- Ba3AsCl3 (space group Pm-3m): DFT-HSE06 theoretical band gap 1.7 eV
- Zr3Nb3C4 (space group C2): DFT-HSE06 average DOS within approximately ±0.2 eV of the Fermi level 0.491 states/eV per atom